First-principles data

Within transition-state theory on rev-vdW-DF2//r2SCAN+rVV10, the reaction SiHCl3(g) + H* → SiHCl2* + HCl(g) (exchange with a surface group; the two bonds swap partners) at a surface Si atom at a step's edge on H-covered Si(001)-2×1 with unrebonded SB steps (4.73 nm² cell) (remark: not checked against measurements) is found to have a log10 of the rate of crossing the barrier in s⁻¹ (from the gas at 1 Torr, per free site, 400 °C) of -12.9, a log10 of the rate of crossing the barrier in s⁻¹ (from the gas at 1 Torr, per free site, 600 °C) of -9.5, a log10 of the rate of crossing the barrier in s⁻¹ (from the gas at 1 Torr, per free site, 800 °C) of -7.2, a log10 of the rate of crossing the barrier in s⁻¹ (from the gas at 1 Torr, per free site, 1000 °C) of -5.7, a log10 of the rate constant of crossing the barrier in s⁻¹ (from the adsorbed state, 400 °C) of -3.8 and a log10 of the rate constant of crossing the barrier in s⁻¹ (from the adsorbed state, 600 °C) of 0.0. Within transition-state theory on HSE06-D3(BJ)//r2SCAN+rVV10, the etch step (*O)3SiH + H2O(g) → (*O)3Si(OH) + H2(g) (H2O replacing H) on α-cristobalite SiO2(101) with 4.9 single silanols per nm² (1.63 nm² cell) (remark: r2SCAN+rVV10 missed its lab check on barriers) is found to have a log10 of the rate of crossing the barrier in s⁻¹ (from the gas at 1 Torr, per free site, 250 °C) of -9.7, a log10 of the rate of crossing the barrier in s⁻¹ (from the gas at 1 Torr, per free site, 600 °C) of -5.0, a log10 of the rate constant of crossing the barrier in s⁻¹ (from the adsorbed state, 25 °C) of -18.6, a log10 of the rate constant of crossing the barrier in s⁻¹ (from the adsorbed state, 250 °C) of -5.3 and a log10 of the rate constant of crossing the barrier in s⁻¹ (from the adsorbed state, 600 °C) of 1.7.